First-principles data

[DFT (r2SCAN)] SiC (space group F-43m), interstitial H at the perfect screw dislocation, Burgers vector 1/2⟨110⟩, line along ⟨110⟩, core structure: glide set, reconstructed with a double period, one defect per 12.3 Å of line: H nearest-neighbour distance at the dislocation core (q = +1) = 1.66 angstrom, Löwdin Q(H), core site, charge state +1 = -0.16 e, distance from the dislocation core center to the most stable site, q = +1 = 0.4 angstrom, percentage excess in Voronoi volume, in the pristine core, at its preferred site in charge state +1 = 4.0 %